Simulation summary

| compound | case | functional | remark | lower limit of log10 of the uptake-rate ratio W(110)/SiO2 at 150 °C | lower limit of log10 of the uptake-rate ratio W(110)/SiO2 at 250 °C | lower limit of log10 of the uptake-rate ratio W(110)/SiO2 at 350 °C | upper limit of log10 of the uptake rate on W(110) over that on SiO2 at 150 °C | upper limit of log10 of the uptake rate on W(110) over that on SiO2 at 250 °C | upper limit of log10 of the uptake rate on W(110) over that on SiO2 at 350 °C |
|---|---|---|---|---|---|---|---|---|---|
| clean tungsten (110) versus OH-terminated amorphous SiO2 (4.1 OH/nm²) | initial uptake of HfCl4 after the inhibitor butanoic acid (100 Pa; a full layer wherever it stays), at 10 Pa precursor | transition-state theory on rev-vdW-DF2//r2SCAN+rVV10 (no better than guessing on published processes) | this method missed its lab check on sticking probabilities; first steps on ideal surfaces, not a film's selectivity; one patch of a glass that a learned potential made; the limits are for a further step that takes 1 s or no time; the slab has a lower form; this approach missed its lab check on selectivity; uptake on SiO2 is rough; uptake on W(110) is rough | -11.1 | -5.9 | -7.0 | 11.2 | 9.1 | 7.8 |